Computed values

When interstitial N in wurtzite AlN (P63mc) (charge +1, spin 1, about Cs symmetry, nucleus: Al with 4 N at 1.90 to 1.91 Å, 2.77 Å from the atom with the most spin) is calculated with hybrid DFT (HSE06), the ²⁷Al CQ is 1.10 MHz, the quadrupole asymmetry parameter is 0.83, the Voronoi spin population of the atom is 0.003 electrons, the s contribution to the site's PAW-sphere spin magnetisation is -0.001 electrons, the integrated p spin density inside the atomic PAW sphere is -0.001 electrons and the d contribution to the site's PAW-sphere spin magnetisation is 0.001 electrons.

We ran r2SCAN ΔSCF on HSE06 geometries on an O atom (bonded to 2 Si at 1.60 to 1.64 Å with an angle of 152°; 3.3 Å from the defect's centre; 1.0 Å into the amorphous SiO2 from the Si/SiO2 interface at the channel's upper face) at a Si dangling bond (backed by three Si) (charge 0; spin moment 1 μB; 0.7 Å into the Si from the Si/SiO2 interface at the channel's upper face) in a stack of Al-doped HfO2/SiO2 on Si(001) (remark: atoms' shifts narrowly missed their lab check; one small model of the interface; the mean of any spin-split line) and found that its change in the same atom's O 1s binding energy on introducing the defect is -0.04 eV.

We ran optB88-vdW//r2SCAN+rVV10 on the reaction O-H* + Si2Cl6 → O-Si(SiCl3)Cl2* + HCl on amorphous SiO2 with 4.1 OH per nm² (1.45 nm² cell) (remark: r2SCAN+rVV10 missed its lab check on barriers; one patch of a glass that a learned potential made; the saddle may be that of another motion; the slab has a lower form) and found that its activation barrier from the adsorbed state is 0.90 eV and its apparent activation energy relative to the separated reactants is -0.13 eV.

We ran CCSD(T)//PBE0-D3(BJ) on the gas-phase reaction Be(NEt2)2 → Be(NEt2) + NEt2 (remark: not checked against measurements) and found that its bond dissociation enthalpy at 298 K is 435.0 kJ/mol.

When a H–H defect pair (H_i–H_i) in MgO (charge 0, atom: Mg with 6 O at 1.92 to 2.14 Å, 2.6 Å from the defect) is calculated with PBEsol ΔSCF on r2SCAN geometries (remark: such values missed their lab check, which had only other elements; the frozen core may make Mg's shifts 10 to 20% too large), the Mg 2p core-electron binding energy shift (ΔCEBE) relative to the pristine lattice is -0.22 eV.

We ran rev-vdW-DF2 on the band of the bend of OH bonded to three La (mixed with the skeletal bend at OH bonded to three La; antisymmetric La-O stretch of OH bonded to three La; the 6th highest in wavenumber of 6 such; 10 modes per cell) on hydroxylated (0001) surface of hexagonal La2O3 with 10.0 OH groups per square nanometer (1.2 nm² per periodic cell) (remark: not checked against measurements; one of several forms of this termination; less sure, as it couples to atoms that were held) and found that its IR intensity per cell with the field normal to the surface is 46 km/mol.

When the reaction O-Zr(NEtMe)3* + H2O → O-Zr(NEtMe)2(OH)* + HNEtMe (co-reactant's ligand exchange; following O-H* + Zr(NEtMe)4 → O-Zr(NEtMe)3* + HNEtMe; the grafted Zr is bonded to two O of the surface) on m-ZrO2(-111) surface hydroxylated with 4.5 bridge-bonded OH per nm² (in-plane supercell area 1.33 nm²) is calculated with RPBE//r2SCAN+rVV10 (remark: r2SCAN+rVV10 missed its lab check on barriers; the barrier may be largely the molecule's release from another site), the activation energy from the adsorbed state is 0.66 eV, the TS energy vs. separated reactants is 0.23 eV and the reverse activation barrier measured from the adsorbed final state is 0.69 eV.

When polar orthorhombic (Pca21) HfO2 with Nd on 6.25% of the cation sites and compensating vacancies on 1.56% of the O sites (film orientation (001), -2% biaxial strain, Hf30Nd2O63 simulation cell, one quasi-random structure) is calculated with DFT-PBEsol (remark: not checked against measurements; 4f levels left out), the computed band gap (counting any defect levels) is 3.42 eV.

We ran CCSD(T)//PBE0-D3(BJ) on the gas-phase reaction GaCl2(NMe2) → GaHCl2 + MeN=CH2 (remark: not checked against measurements) and found that its ΔH_298K for the reaction is 133.0 kJ/mol.

When the aqueous cleavage of the Si-O bond of Si(CH3)3-OSi(OH)3 (a cluster model of a silylated oxide or low-k film) by water (helped by NH4⁺) (3 additional explicit water molecules, 1 M etchant, direct pathway without adduct formation) is calculated with ωB97M-V/SMD//B3LYP-D4 (remark: this method missed its lab check), the G(reactant complex) − G(separated reactants) at 25 °C is 19.7 kJ/mol, the G(TS) − G(separated reactants) at 25 °C for forming Si-O, breaking Si-O and transferring 2 H is 127.7 kJ/mol and the G(product complex) − G(separated reactants) at 25 °C is 36.8 kJ/mol.

We ran RPBE on r2SCAN geometries on Ni on Ru's site at the top of the slip by 1/3[-12-10] on (10-10) in Ru (P63/mmc) (remark: not checked against measurements; the reference site may not be converged) and found that its ΔE_seg (site adjacent to the fault plane, nearest position, negative = segregation favored) is -0.103 eV and its minimum segregation energy among sites near the fault, negative if attractive is -0.205 eV.

We ran HSE06-D3(BJ)//r2SCAN+rVV10 on the reaction Hf* + NH3(g) → Hf(NH3)* at a top Hf atom (originally bonded to already come out onto the surface, 6.3 Å from its site, and has 6 F) on fluorinated monoclinic HfO2(-111), with 18.3 F per nm² (in a rebuilt form of the surface, 1.31 nm² cell) (remark: not checked against measurements; the surface has many rebuilt forms, and lower ones may exist; the surface is metastable, as it has a lower form) and found that its reaction energy of ligand uptake is -1.42 eV.

When a Zn atom (bonded to 5 O; 3.95 Å from the defect) at an O vacancy (charge 0; the missing O was bonded to 1 Ga and 3 Zn; nearest metals Zn at 1.5 Å, Ga at 1.7 Å, Zn at 1.8 Å, Zn at 2.5 Å and Ga at 3.3 Å) in amorphous Ga-Zn-O with Ga:Zn = 1:1 is calculated with LAK on r2SCAN geometries (remark: such values missed their lab check; a learned potential made the glass), the ⁶⁷Zn quadrupolar coupling constant C_Q is -10.2 MHz.

When a top Al atom (originally bonded to 5 F) carrying 3 hfac (the surface has 3 F fewer) on α-AlF3(11-20) (1.39 nm² cell) is calculated with r2SCAN+rVV10 (remark: a state may be metastable), the Bader charge of the Al atom is 2.65 e, the total Bader charge on the ligands is -2.63 e, the outward atomic displacement of Al is 0.35 angstrom, the smallest bond length linking the aluminum atom to the surface is 1.81 angstrom and the no. of Al-surface bonds left is 3.

We ran harmonic transition-state theory on r2SCAN+rVV10//rev-vdW-DF2 on the dissociation of Al(N(CH3)2)(CH3O)* into Al(CH3O)* and N(CH3)2* on Al-terminated Al3Ta(110) (remark: the same calculation in rev-vdW-DF2 missed its lab check on barriers) and found that its 200 °C forward rate constant, log10(k/s⁻¹) is 1.7, its 300 °C forward rate constant, log10(k/s⁻¹) is 3.8, its 400 °C forward rate constant, log10(k/s⁻¹) is 5.2 and its 300 °C reverse rate constant per site at unit coverages, log10(k/s⁻¹) is 8.8.

We ran DFT-PBEsol on NaCl-type Zn0.67Mg0.33O with Sr substituting 8.33% of the cations (σ = 0, single SQS configuration, Zn28Mg16Sr4O48) (remark: not checked against measurements) and found that its unit-cell parameter a is 4.337 angstrom.

When a vacancy–Pt defect pair (Vac_Ni–Pt_Ni) in MnP-type NiSi (in the lowest-lying minimum on its diffusion path) is calculated with RPBE (remark: a rival form or path lies close; not checked against measurements), the P_min, lowest principal value of the elastic dipole tensor Pij (P > 0 for expansion) is 1.8 eV, the intermediate eigenvalue of the elastic dipole tensor (positive for lattice expansion) is 2.7 eV and the largest principal value of the elastic dipole tensor (positive for lattice expansion) is 3.6 eV.

When surface decomposition of CH3CCH2* to CH3CCH* + H* on the Al termination of Al3Ti(110) is calculated with rev-vdW-DF2 (remark: this method missed its lab check), the Ea from the adsorbed reactant is 0.46 eV.

When B19 AuCd (Pmma) (r2SCAN structure, axes b < a < c) is calculated with r2SCAN + spin-orbit coupling + Boltzmann transport with a constant mean free path (remark: the same calculation in r2SCAN missed its lab check; the mean Hall coefficient's sign depends on the scattering that is assumed), the ordinary RH at 295 K (H ∥ a, low-field limit, negative if electron-like) is 0.553 ×10⁻¹⁰ m³/C, the initial slope dρ_H/dB of the ordinary Hall resistivity for B ∥ b at 295 K (negative if electron-like) is -0.274 ×10⁻¹⁰ m³/C, the ordinary part of the weak-field Hall coefficient at 295 K for H//c (RH < 0 if electron-like) is 0.404 ×10⁻¹⁰ m³/C and the directionally averaged low-field Hall coefficient R0 at T = 295 K is 0.228 ×10⁻¹⁰ m³/C.

When the reaction Al(iPr-amd)(CH3)* → Al(iPr-amd)* + CH3* on Al/Ni-terminated NiAl(110) (iPr-amd: N,N'-diisopropylacetamidinate) is calculated with harmonic transition-state theory on rev-vdW-DF2 (remark: this method missed its lab check on barriers), the 200 °C forward rate constant, log10(k/s⁻¹) is 6.3, the 300 °C forward rate constant, log10(k/s⁻¹) is 7.6, the 400 °C forward rate constant, log10(k/s⁻¹) is 8.5 and the 300 °C reverse rate constant per site at unit coverages, log10(k/s⁻¹) is 9.8.

We ran ωB97M-V//ωB97X-D3(BJ) on gaseous RuF3(NH2) (name: amidotrifluororuthenium) (remark: a ground state's spin is unsure) and found that its energy change on structural relaxation of the anion after vertical electron attachment is -0.14 eV.

When Mo(211) (A2, bcc) with a thin melt-quenched SiC cap (surface cell of 146 Å², layer of 44 atoms/nm², ensemble average over 2 samples) is calculated with DFT (r2SCAN) (remark: a learned potential made the layer), the average Mo-C bonding distance, added atoms to substrate atoms is 2.25 angstrom and the average Mo-Si bonding distance, added atoms to substrate atoms is 2.73 angstrom.

When the gas-phase dissociation ZrF4(SMe2) → ZrF4 + Me2S is calculated with PBE0-D3(BJ)//ωB97X-D3(BJ) (remark: not checked against measurements), the ΔE_diss(0 K) is 0.71 eV.

We ran DFT-PBEsol on P21/c Hf0.5Zr0.5O2 with 3.12% of the cations replaced by Ba, charge-balanced by O vacancies at 1.56% site concentration (in-plane cell vectors of the polar phase's (001) plane scaled by +3% biaxial strain, own orientation of lowest energy, one special quasi-random Zr16Hf15BaO63 cell) (remark: not checked against measurements) and found that its orientationally averaged static dielectric constant, clamped cell is 20.3, its εzz(0) at fixed strain, z along the film normal, long and twofold axes perpendicular to z is 22.0, its ε∞ (mean) is 5.09, its lowest principal clamped static permittivity ε^S is 17.4, its intermediate principal static dielectric constant (strain-clamped) is 21.4 and its largest principal static dielectric constant at fixed strain is 22.1.

We ran a mean-field microkinetic model on optB88-vdW//rev-vdW-DF2 (worse than guessing on published processes) on thermal ALD of Mo on Mo(110) from MoO2I2, then Si2H6 (doses: 10 Pa for 2 s then 100 Pa for 10 s, with 5 s purges) (remark: this model missed its lab check; some by-products' volatility is assumed; saturation is unsure, as dense layers rebuild the surface; no growth of Mo, with solid SiO2 favoured; that may be false, as this functional puts deposition too far uphill; not yet steady) and found that its net Mo deposition per ALD cycle at 200 °C is 0.016 atoms/nm².

When an O atom (neighbours Zn at 1.90 Å (which has 4 O), Zn at 1.96 Å (4 O), In at 2.18 Å (5 O), In at 2.44 Å (6 O); 1.56 Å from the defect) at an O vacancy (charge +2; the missing O was bonded to 3 In and 2 Zn; nearest metals In at 2.0 Å, In at 2.4 Å, Zn at 2.5 Å, Zn at 2.7 Å and In at 2.7 Å) in amorphous In-Zn-O with In:Zn = 1:1 (broadening of 1 eV, energy axis shifted so the ZnO peak matches experiment) is calculated with r2SCAN with a full core hole (remark: not checked against measurements; a learned potential made the glass), the absolute height of the 1st of 2 peaks in the oxygen K-edge absorption spectrum is 1.08 Mb and the oxygen K-edge photoabsorption cross section at peak 2 of 2 is 0.79 Mb.

When an O atom (bonded to 1 Ga and 2 Zn at 1.86 to 2.00 Å) in amorphous InGaZnO4 with a low mass density of 5.53 g cm⁻³ (defect-free quenched configuration #5) is calculated with r2SCAN with semicore states (remark: such values missed their lab check; a learned potential made the glass), the ¹⁷O NMR quadrupolar coupling parameter C_Q is 3.28 MHz.

We ran RPA+rSE@PBEsol//r2SCAN+rVV10 on SiCl4 adsorbed on amorphous Si3N4 with 4.3 F and 4.3 NH per nm² (coverage 0.86 × 10¹⁴ cm⁻², molecular state) (remark: not checked against measurements; one small patch, and a learned potential made the glass; the surface is metastable, as it has a lower form) and found that its adsorption energy (negative if bound) is -0.42 eV.

When an adlayer of atomic B on Ir(211) (1.09 nm² cell) is calculated with optB88-vdW//rev-vdW-DF2 (remark: the surface itself rearranges), the average formation energy per adsorbate at a coverage of 11.0 nm⁻², relative to gas-phase BH3 and H2 is -1.34 eV and the average formation energy per adsorbate at a coverage of 20.1 nm⁻², relative to gas-phase BH3 and H2 is -1.17 eV.

When the elementary step CH3N(CH3)CH2CHN(CH3)CH3* → CH3N(CH3)CHCHN(CH3)CH3* + H* on the Ni-terminated (100) surface of δ-Ni2Si (axes b < a < c) is calculated with r2SCAN+rVV10//rev-vdW-DF2 (remark: the same calculation in rev-vdW-DF2 missed its lab check), the Ea from the adsorbed reactant is 1.02 eV.

When the gas-phase dissociative electron attachment e⁻ + Ge(SH)4 → Ge(SH)3 + SH⁻ is calculated with ωB97M-V//ωB97X-D3(BJ) (remark: not checked against measurements), the minimum energy thermochemically required for the reaction at 0 K is 0.80 eV.

We ran r2SCAN on r2SCAN+rVV10 geometries on a surface Co atom (bonded to 7 Si, and to Si of the adsorbate; 0.5 Å below the adsorbate-free surface's top heavy atom) beside reacted SiH2Cl2 (split into ClH2Si (on Co and Si) and Cl (on Co and Si)) on clean CoSi2(111) with the surface stacking sequence Si/Co/Si (adsorbate coverage of 0.91 per nm²) (remark: other products may be lower) and found that its Co Bader charge (ground state) is -1.17 e and its atoms-in-molecules (AIM) charge on Co with the core vacancy present and its charge counted is -0.86 e.